Simulation summary

At the r²SCAN+rVV10 level, the reaction Hf(OtBu)4 → Hf(OtBu)3* + OtBu* (Hf(OtBu)4 = tetrakis(tert-butoxo)hafnium) at a full inhibitor layer of trimethoxy(propyl)silane (bound by Si(nPr)(OMe)3 → SiC6H15O3* + ½ H2; 1.9 per nm²) on bare Ru(0001) (1.57 nm² cell) (remark: not checked against measurements; from a constrained structure, not a true saddle; the inhibitors move aside, over an unknown barrier) shows an apparent activation energy relative to the separated reactants of 2.61 eV, a barrier height measured from the adsorbed state of 3.62 eV and an inhibitor-induced shift in transition-state energy (inhibited minus uninhibited surface, each at its best site) of 5.05 eV.
According to HSE06-D3(BJ)//r²SCAN+rVV10, the reaction [C5H13O2Si]* + HfCp(NMe2)3 → NMe2* + [C5H13O2Si]Hf(C5H5)(NMe2)2* (HfCp(NMe2)3 = (cyclopentadienyl)tris(dimethylamido)hafnium) at a full inhibitor layer of trimethoxy(propyl)silane (bound by Si(nPr)(OMe)3 + H* → SiC5H13O2* + CH4O; 2.5 per nm²) on a-HfO2 with an OH site density of 6.7 sites/nm² (1.19 nm² supercell) (remark: not checked against measurements; from a constrained structure, not a true saddle; one patch of a glass that a learned potential made) has an apparent activation energy relative to the separated reactants of 2.54 eV and a barrier height measured from the adsorbed state of 3.27 eV.
According to rev-vdW-DF2//r²SCAN+rVV10, the reaction Ru(EtCp)2 → C14H17Ru* + H* (by C-H scission; Ru(EtCp)2 = bis(ethylcyclopentadienyl)ruthenium) at a full inhibitor layer of trimethoxy(propyl)silane (bound by Si(nPr)(OMe)3 → SiC5H13O2* + CH2O* + ½ H2; 2.0 per nm²) on clean (110) surface of tungsten (1.48 nm² supercell) (remark: not checked against measurements; the inhibitors move aside, over an unknown barrier) has an apparent activation energy relative to the separated reactants of 0.55 eV, a barrier height measured from the adsorbed state of 1.47 eV, an inhibitor-induced shift in transition-state energy (inhibited minus uninhibited surface, each at its best site) of 4.00 eV and a ΔEr for forming the adsorbed products from the non-interacting reactants of -0.48 eV.
According to optB88-vdW//r²SCAN+rVV10, the reaction O-[C4H12NSi]* + HfCp(OMe)3 → O-Hf(C5H5)(OMe)2* + [C4H12NSi]OMe (HfCp(OMe)3 = (cyclopentadienyl)trimethoxohafnium) at a full inhibitor layer of bis(dimethylamino)dimethylsilane (bound by SiMe2(NMe2)2 + H* → SiC4H12N* + C2H7N; 2.1 per nm²) on amorphous SiO2 with 4.1 OH per nm² (1.45 nm² cell) (remark: not checked against measurements; an unconfirmed saddle; one patch of a glass that a learned potential made; the slab has a lower form) has an apparent activation energy relative to the separated reactants of 0.72 eV and a barrier height measured from the adsorbed state of 1.76 eV.
At the r²SCAN+rVV10 level, the reaction [C4H11O3Si]* + Ru(tmm)(CO)3 → [C4H11O3Si]Ru(tmm)(CO)2* + CO (Ru(tmm)(CO)3 = tricarbonyl(trimethylenemethane)ruthenium) at a full inhibitor layer of butyltrihydroxysilane (bound by Si(nBu)(OH)3 + NH2* → SiC4H11O3* + NH3; 3.4 per nm²), less one molecule per cell, on amorphous Si3N4 with 4.3 NH2 and 4.3 NH per nm² (1.16 nm² cell) (remark: not checked against measurements; its edge-sharing tetrahedra may be unusually reactive; one patch of a glass that a learned potential made; the reference layer relaxed to a lower form; the slab has a lower form) shows an apparent activation energy relative to the separated reactants of 1.15 eV, a barrier height measured from the adsorbed state of 1.88 eV, a ΔEr for forming the adsorbed products from the non-interacting reactants of 0.87 eV and an overall energy change of reaction from isolated reactants to isolated products of 0.89 eV.
At the rev-vdW-DF2//r²SCAN+rVV10 level, the reaction O-H* + MoO2Br2 → O-MoO2Br* + HBr at a full inhibitor layer of bis(dimethylamino)dimethylsilane (bound by SiMe2(NMe2)2 + H* → SiC4H12N* + C2H7N; 1.8 per nm²) on a-Al2O3 with an OH site density of 7.2 sites/nm² (1.11 nm² supercell) (remark: not checked against measurements; an unconfirmed saddle; one patch of a glass that a learned potential made; the slab has a lower form) shows an apparent activation energy relative to the separated reactants of -0.16 eV, a barrier height measured from the adsorbed state of 0.86 eV and an inhibitor-induced shift in transition-state energy (inhibited minus uninhibited surface, each at its best site) of 0.59 eV.